First-principles data

tetragonal GeS in P42/n | r2SCAN+rVV10 | bulk modulus: 23 GPa [experimental value: GeS (alpha-SnS type, Pnma): bulk modulus 40.7 GPa]
NbS2I2 in C2/m | HSE06 | theoretical band gap: 2.19 eV
tetragonal PaPrO4 in I41/amd | r2SCAN | formation energy: -3.93 eV per atom
InGaSb2 in Pmc21 | HSE06 | theoretical least direct gap: 0.43 eV | theoretical band gap with spin-orbit coupling: 0.20 eV [experimental value: Ga0.5In0.5Sb (alloy, F-43m): band gap 0.34 eV, band gap 0.43 eV]
orthorhombic NiLaSi2 (001) in Cmcm, spin-unpolarized | r2SCAN | surface energy: 1.35 J/m²
monoclinic VAcO4 in P21/c, interstitial hydrogen atom (H_i) | derived from HSE06, and from the study of a defect (r2SCAN, against HSE06's band edges) | formation energy of H⁺ at hydrogen's donor level: 1.50 eV
GeV2MoO10 in P21 | r2SCAN+U | energy of a vacancy of O in a face: 2.80 eV
tetragonal CdMg3O4 in I4/mmm | r2SCAN | net magnetic moment: 0.00 μB per atom
Sr8HgSn7O24 in P-1, no spin | r2SCANh | volume: 13.3 Å³ per atom
CoTe in P4/nmm, (001) surface, no spin | LDA | work function: 4.29 eV
tetragonal Al4FeMn3 in P4/mmm | r2SCAN | volume: 13.6 Å³ per atom
trigonal Ti6N7 in P-3m1 | r2SCAN+rVV10 | shear modulus: 186 GPa | Young's modulus: 460 GPa
monoclinic Sc12CsSi2Te12 in P21/m | r2SCAN+rVV10 | shear modulus: 22 GPa | Young's modulus: 56 GPa
rhombohedral BiLi3O3 in R-3 | r2SCAN+rVV10 | net magnetic moment: 0.00 μB per atom
Pt2InSb in P-6m2 | r2SCAN | bulk modulus: 141 GPa
rhombohedral Bi4Ba3O9 in R3 | r2SCAN+U | net magnetic moment: 0.00 μB per atom
triclinic Y8AlSi2O20As (010) in P1 | r2SCAN (remark: may be polar) | surface energy: 1.34 J/m²
tetragonal Al5Cd2Be10Au16Pt2Ir10 in I4/m | r2SCAN | volume: 14.1 Å³ per atom
HfZr2Si in P42/n | r2SCAN | density: 7.92 g/cm³ | energy above competing phases: 32 meV/atom | cohesive energy: 6.19 eV/atom | states at Fermi level: 0.91 per eV per atom
InGaAl2Te6 in P21 | HSE06 | volume: 37.8 Å³ per atom
orthorhombic ZrGe3 in Cmcm | r2SCAN | density: 6.97 g/cm³ | energy above competing phases: 98 meV/atom | cohesive energy: 4.70 eV/atom | states at Fermi level: 0.26 per eV per atom
CsRb5Mg5Br2Cl14 in I4mm | HSE06 | theoretical least direct gap: 5.66 eV
cubic Pt15Rh4Ti13N6 (110) in Pm-3m | PBEsol | surface energy: 2.54 J/m²
monoclinic SnCd8Mg7Si16P32 in P2 | r2SCANh | theoretical band gap: 0.88 eV